r2SCAN run on AlMgLa3S7 (10-10) [P63, no. 173], outermost layer S, subsurface S and La, from the bulk band edges finished: IP = 6.13 eV
r2SCAN with HSE06 band edges run on BeCdS2 [I-42d, no. 122], substitutional Al on the Be site finished: charge-state transition level (1+/0) referenced to the VBM = 3.47 eV, donor ionization energy (1+/0) = 0.05 eV
r2SCAN with HSE06 band edges run on Sr2NO6H3 [P-62m, no. 189], substitutional F on the O site, 3f site at (0.81, 0, 0) finished: zero-phonon transition energy for electron capture by the q = 0 defect = 1.91 eV, reorganization energy for electron capture by the q = 0 defect = 1.38 eV, mean energy of the phonons coupled to electron capture by a center of charge 0 = 123 meV, lower bound on the Huang–Rhys factor S for electron capture in charge state 0 = 11.2, classical electron capture barrier for charge state 0 = 0.05 eV
HSE06 run on m-hafnia, interstitial Ag (remark: further charges may be stable) finished: zero-phonon transition energy for electron capture by the q = +2 defect = 4.22 eV, reorganization energy for electron capture by the q = +2 defect = 1.47 eV, free-to-bound emission peak (radiative electron capture, initial q = +2) = 2.76 eV, emission FWHM at 300 K for electron capture in charge state +2 = 0.77 eV
HSE06 run on Gd0.75Y0.25VO4 [I41/amd], random alloy finished: theoretical VBM–CBM gap = 4.52 eV
r2SCAN+rVV10 with HSE06 band edges run on InAl2Sb3 [Cc], In vacancy finished: charge-state transition level (2-/3-) referenced to the VBM = 0.80 eV, charge-state transition level (2-/3-) under the CBM = 0.82 eV
HSE06 run on Be8Na6O11 (10-1) [P-1, no. 2], outermost layer Na, subsurface Na and O, from the bulk band edges finished: IP = 4.01 eV
r2SCAN with HSE06 band edges run on ordered In1.5Ga0.5O3 [R-3, no. 148] finished: p-type pinning energy E_pin(p) − E_VBM = 1.10 eV, n-type pinning energy below the conduction band minimum = -1.77 eV